DFT results

glassy InGaZnO4, Ga atom (bonded to 4 O; 2.57 Å from the defect) at an O vacancy (charge +2; the missing O was bonded to 2 Ga and 1 Zn; nearest metals Zn at 1.6 Å, Ga at 2.3 Å, Ga at 2.3 Å, Ga at 2.6 Å and Ga at 3.2 Å) by r²SCAN (remark: not checked against measurements; a learned potential made the glass; without the cell's charged background, about 0.2 eV higher per unit of positive charge; with the core hole its sign may differ) → initial-state gallium 1s core-electron binding energy minus its mean value in the film without defects 0.27 eV, initial-state Ga 1s core-level binding energy shift relative to the same atom in the defect-free structure 0.04 eV